Within HISS, the (001) surface plane of MnSe2O5 [C2/c] (film 5.1 angstroms in thickness) is found to have a VBM depth below vacuum of 7.0 eV. Within DFT-PBEsol, Pt_{Cu} in Ba2IrCu [R3m] (1 of 7 replaced) is found to have a substitutional energy of -0.9 eV. A neutral Cu interstitial in La3SO3 [R-3] (28-atom cell, from the pure elements) was studied in OFR2 (remark: doubtful: it includes the strain energy of another functional's geometry), where its E_f equals 0.6 eV. InAlAsSb [P-4m2] was studied in PBEsol+D3(BJ), where its theoretical occupied-unoccupied gap equals 0.131 eV. Ni6MnFe5 [Cm] was studied in DFT-HSE06 (remark: doubtful: it includes the strain energy of another functional's geometry), where its NiFe–NiMn mixing energy (P2/m endmembers as reference) equals -33.02 meV atom⁻¹. A slab model of the (0001) surface of Ta5Mo2 (film thickness ~13 Å, {111}-oriented with respect to the parent cubic axes, V in place of the outermost Ta) was studied in DFT-HSE06, where its theoretical electronic band gap equals 0.0 eV. Within DFT-r2SCAN, a slab model of the (100) surface of Mg2LaZn2 (≈9-Å-thick layer with the outermost La substituted by Y, indices in the ordered crystal's lattice basis) is found to have a DOS near E_F (about ±0.2 eV) of 0.673 states/eV per atom. Ag5Au3O8 [P-1] was studied in DFT-r2SCAN, where its DOS near E_F (about ±0.4 eV) equals 0.282 states/eV per atom and its AuO–AgO mixing energy (C2/c endmembers as reference) equals -12.07 meV atom⁻¹. Within DFT-PBEsol, Ru substituting for Ta in Ta2N [P-31m] (1 in 18) is found to have a substitutional energy of 2.1 eV. V5SeS3 [Cm] was studied in DFT-r2SCAN, where its average volume per atom equals 14 Å^3/atom. The (111) surface plane of Cs2PoI6 [Fm-3m] (film 6.8 angstroms in thickness) was studied in r2SCAN+rVV10, where its specific surface energy equals 0.1 J m-2. Within PBEsol+DMFT, the (001) surface plane of NiAu2Zn2 [C2/m] (film 15.9 angstroms in thickness) is found to have a largest local d moment surviving at long times in the paramagnet of 0.129 Bohr magnetons, a largest instantaneous d-electron local moment of 0.937 Bohr magnetons and a quasiparticle mass renormalization of 1.308. Ga4Al2PSb5 [R3] was studied in DFT-r2SCAN, where its cell parameter a equals 7.366 Å, its unit-cell parameter c equals 21.05 Å, its volumetric mass density equals 4.899 g/cm3, its nearest-neighbor distance averaged over all atoms equals 2.545 Å and its mean bond length at the Sb site for 4-fold coordination equals 2.656 Å. LaRuGeSi2 [I4mm] was studied in DFT-PBEsol, where its DOS near E_F (about ±0.4 eV) equals 0.371 states/eV per atom. Within DFT-HSE06, V_{Sb}^× in Hf3Pd4Bi2Sb2 [Fmm2] (33 atoms/cell) is found to have a theoretical occupied-unoccupied gap of 0.000 eV. Within DFT-r2SCAN, Rh3Al4 [R-3m] is found to have a DOS near E_F (about ±0.2 eV) of 0.453 states/eV per atom.